DFT results

Be₈Sc₃P₈ (P3̄m1) was studied in r²SCAN, where its theoretical band gap equals 0.00 eV.

RbNaSe (P4/nmm) was studied in r2SCAN+rVV10, where its density equals 3.42 g/cm³, its energy above competing phases equals -47 meV/atom and its cohesive energy equals 2.86 eV/atom.

Na₂Rb (Imma) was studied in r²SCAN, where its net magnetic moment equals 0.00 μB per atom.

GaAuLa (I4₁md) was studied in anisotropic Eliashberg theory in PBEsol, where its superconducting temperature by anisotropic Eliashberg theory equals 7.2 K.